Computed values

Compound  Method  Remark  Highest phonon wavenumber at q = 0 (without LO–TO splitting) [cm⁻¹]
orthorhombic VGdO3  r2SCAN+U  without LO-TO splitting  661